First-principles data

Formula	Space group	System	Functional	Remark	Result
ordered zinc blende Si0.5Ge0.5	-	interstitial Mg diffusion, charge state +2	HSE06	-	migration barrier in all three dimensions 0.94 eV
C	-	Sb migration by the interstitial mechanism, diamond-cubic, charge +1, unpaired electrons: 2	RPA+ on HSE06's orbitals	The final single points moved r2SCAN's barrier by +0.16 eV, so it depends on the k-points, or on which electronic state a run finds; If the spin changes on the way, to 0 unpaired electrons, the barrier in r2SCAN could be as low as 5.20 eV; If the spin changes on the way, to 0 unpaired electrons, the barrier in HSE06 could be as low as 5.27 eV; In earlier runs, with structures that HSE06 relaxed itself, its barrier was 6.43 eV, so r2SCAN's may not suit this or the later methods; HSE06's own value at that k-point differs by 0.68 eV from that with the cell's usual sampling, so the defect's levels disperse or its state differs; The program warned of gap_may_close and lost_moment	migration energy for three-dimensional diffusion 6.68 eV
SrTiO3	I4/mcm	Ru migration by the interstitial mechanism, tetragonal, charge +1, unpaired electrons: 1	HSE06	The search reached its limit of time before it had tried every likely hop, so a lower path is likelier than usual; The lowest form's or the saddle's largest moves, in the smaller cell and then in HSE06, add up to over 0.8 Å, so HSE06's value is less sure	migration barrier in all three dimensions 2.12 eV
BN	F-43m	N migration by the vacancy mechanism, charge: -3, path: the easiest	r2SCAN on a learned potential's paths	-	migration energy barrier 5.31 eV
corundum Al2O3	-	interstitial F diffusion, charge state -1	HSE06	-	migration barrier in all three dimensions 2.36 eV
Si	-	Sn migration by the vacancy mechanism, diamond-cubic, on Si's site, paired with a vacancy of Si, charge -1, unpaired electrons: 1	RPA+ on HSE06's orbitals	The program warned of gap_may_close and lost_moment; this method missed its lab check	migration energy for three-dimensional diffusion 1.46 eV
Mg3Al2 intermetallic	P4132, No. 213	interstitial Mg diffusion, path: the easiest	r2SCAN on a learned potential's paths	-	migration energy barrier 0.07 eV
zircon-type HfSiO4	-	interstitial Ga diffusion, charge state +1	HSE06	-	migration barrier height along [0 0 1] 0.13 eV
zircon-type ZrSiO4	-	interstitial Ga diffusion, charge state +3	HSE06	-	migration barrier height along [0 0 1] 0.29 eV
orthorhombic Si2N2O	-	interstitial Cl diffusion, charge state -1	RPA+ on HSE06's orbitals	this method missed its lab check	E_mig for diffusion along [0 0 1] 0.62 eV
rhombohedral LaAlO3	-	interstitial Sn diffusion, charge state +4	HSE06	In r2SCAN a form with the displaced host atom further from the guest, or the host further rearranged, lies up to 0.5 eV below the lowest compact form	migration barrier in all three dimensions 3.11 eV
bixbyite Y2O3	-	interstitial Ti diffusion, charge state +4	r2SCAN	r2SCAN's barrier changed by -0.51 eV from the smaller supercell to the larger, so it may not be converged in the cell's size	migration barrier in all three dimensions 1.83 eV